Au3Ca2Y2 [#166], (0001) slab, film 16.3 angstroms in thickness by PET-MAD-S 1.6 (machine-learned potential) → E_surf 0.88 J/m2
TiAg4 [I4/m], (100) surface, 6.4 Å film by HSEsol (remark: doubtful: it includes the strain energy of another functional's geometry) → E_surf 1.78 J/m2
B2CRh2Y [#139], (100) slab, film 7.5 angstroms in thickness by DFT (PBEsol) → E_surf 2.13 J/m2
ordered W0.5Mo0.5GeSi [#123], (110) slab, film 9.2 angstroms in thickness by rev-vdW-DF2 (remark: doubtful: it includes the strain energy of another functional's geometry) → E_surf 2.16 J/m2
ordered Cd0.25Zn0.75Se0.75Te0.25 [#156], (11-20) slab, film 4.1 angstroms in thickness by HISS (remark: doubtful: it includes the strain energy of another functional's geometry) → E_surf 0.19 J/m2
B4Mn2Mo [#71], (100) slab, film 7.5 angstroms in thickness by HISS (remark: doubtful: it includes the strain energy of another functional's geometry) → E_surf 2.88 J/m2
AgRh2Sn4 [#166], (10-11) slab, film 7.3 angstroms in thickness by HSE06 hybrid DFT (remark: doubtful: it includes the strain energy of another functional's geometry) → E_surf 0.83 J/m2
As2BaCaZn [#36], (110) slab, film 16.7 angstroms in thickness by vdW-DF-C09 (remark: doubtful: it includes the strain energy of another functional's geometry) → E_surf 1.16 J/m2
BaIrZr [#129], (100) slab, film 14.0 angstroms in thickness by DFT (PBEsol) → E_surf 1.09 J/m2
Ba4I4Te [#12], (010) slab, film 9.7 angstroms in thickness by BEEF-vdW (remark: doubtful: it includes the strain energy of another functional's geometry) → E_surf 0.35 J/m2
GeOSe2Sr [#19], (100) slab, film 7.0 angstroms in thickness by r2SCAN meta-GGA → E_surf 0.50 J/m2
Fe10Si [#12], (100) slab, film 9.9 angstroms in thickness by HSE06 hybrid DFT (remark: doubtful: it includes the strain energy of another functional's geometry) → E_surf 2.05 J/m2